Compound	Space group	Method	Remark	Average nearest-neighbor distance ⟨dNN⟩ [Å]	Cell length a [Å]	Lattice constant b [Å]	c lattice constant [Å]	Lattice parameter β (conventional cell) [°]	Average nearest-neighbor distance at the 6-coordinate Cd site [Å]
FeCd₂SeTe₂	C2/m, No. 12	PBEsol	doubtful: the cells may differ in a second way, such as a distortion that only some of them made, so their differences needn't come from the stated change	2.612	7.145	12.16	7.133	113.7	2.958